Computed values

## MgSc<sub>2</sub>Br<sub>6</sub> in C2/m, neutral missing scandium atom (V<sub>Sc</sub>), 27-atom cell, from the pure elements
PET-OMAD-S (machine-learned potential) results
remark: doubtful: it includes the strain energy of another functional's geometry
defect formation enthalpy ΔH<sub>f</sub>: 0.61 eV